orthorhombic Zr3TiSe8 (Pmm2, no. 25), sheet, layer count 2
functional: PET-OMat-S+D3(BJ) (machine-learned potential)
cleavage energy: 0.4 J m⁻²

Sb2Te3 (Pnma)
functional: PBE+D3(BJ)
lattice constant a: 12.49 Å
unit cell dimension b: 4.217 Å
unit-cell parameter c: 12.02 Å
ρ: 6.573 g/cc
average nearest-neighbor distance: 2.911 Å
mean interlayer spacing ⟨d⟩: 6.245 Å
experiment: Sb2Te3 (R-3m): density 6.5 g/cm³ (300 K)

triclinic BPSO3 (P1, no. 1)
functional: PBEsol
average distance from S to its 2 nearest neighbors: 1.992 Å

trigonal WSiC2 (P3m1, no. 156), C_Si^{0} (site 2 of 2), periodic cell with 32 atoms
functional: PBEsol
near-Fermi-level density of states (DOS, window half-width ≈ 0.4 eV): 0.354 states/eV per atom

cubic MgCdCr4Se8 (F-43m, no. 216)
functional: r²SCAN0
magnetic moment: 0.9 Bohr magnetons per atom

tetragonal TaNbW3 (I4mm, no. 107), (110) facet, 4.6 Å thick
functional: PBEsol
calculated band gap Eg: 0.0 eV

tetragonal NbRh (P4/mmm, no. 123)
functional: SCAN
near-Fermi-level density of states (DOS, window half-width ≈ 0.4 eV): 0.827 states/eV per atom

trigonal ScCu2GaO4 (P-3m1, no. 164), Zn_Ga, 1/4 substitution
functional: r²SCAN+D3(BJ)
substitution energy: 1.6 eV

tetragonal calcium copper oxychloride (I4/mmm, no. 139), (100) facet, 7.7 Å thick
functional: PBE
remark: doubtful: it includes the strain energy of another functional's geometry
surface formation energy: 0.7 J m⁻²

SnGeBi2Sb2Te8, sheet
functional: PBE
enthalpy of mixing from the two-dimensional end members SnBiSbTe4 and GeBiSbTe4 of the same structure type: 2.644 meV atom⁻¹

rock salt scandium monoselenide, (001) facet, 10.9 Å thick
functional: PET-OMAD-S (machine-learned potential)
surface formation energy: 0.4 J m⁻²

orthorhombic diindium pentatelluride (Cmc2_1, no. 36)
functional: HSE06@PBE
calculated band gap Eg: 1.1 eV

HgIn, (11-20) film, with a thickness of about 7 Å
functional: PBEsol
calculated band gap Eg: 0.0 eV

C (Fd-3m), (111) surface, 6.2 Å film, hydrogen-capped
functional: r²SCAN
CBM depth below vacuum: 0.6 eV

orthorhombic PtNiCu2 (Pmm2, no. 25), (110) facet, 6.3 Å thick
functional: PBE
remark: doubtful: it includes the strain energy of another functional's geometry
surface formation energy: 1.8 J m⁻²

full-Heusler MnNi2Sn, (110) facet, 8.4 Å thick
functional: PBEsol
work function φ: 4.5 eV

2H-WS2 (P63/mmc), neutral W interstitial, 24-atom cell, S-rich
functional: rev-vdW-DF2
formation energy E_f: 6.7 eV

ZrCu2Cd (Fm-3m), (110) surface, 4.5 Å film
functional: PW91
near-Fermi-level density of states (DOS, window half-width ≈ 0.2 eV): 0.845 states/eV per atom

orthorhombic Au2PbP2 (Cmcm, no. 63), Mg_Au (2-fold site), 1/12 substitution
functional: PBEsol
near-Fermi-level density of states (DOS, window half-width ≈ 0.4 eV): 0.310 states/eV per atom

In4AlP5 (Cm), neutral P vacancy (site 1 of 5), 30-atom cell
functional: r²SCAN
average outward breathing displacement of the defect's nearest neighbours: -0.274 Å
largest host-atom relaxation distance: 0.478 Å

W2S3Se (Pm)
functional: LDA
remark: doubtful
electron band mass: 0.53 m_e

tetragonal LaIrP (I4_1md, no. 109), (110) facet, 4.4 Å thick
functional: PBE
work function φ: 2.9 eV

LiAgCl2 (R-3m), Co substituting for Li, 1 in 7
functional: PBEsol
net μ_spin per cell: 2 μ_B
max. atomic spin moment ms: 1.925 μ_B

monoclinic Ti5NbN6 (C2/m, no. 12), (100) facet, 13.5 Å thick
functional: r²SCAN
remark: doubtful: it includes the strain energy of another functional's geometry
surface formation energy: 2.8 J m⁻²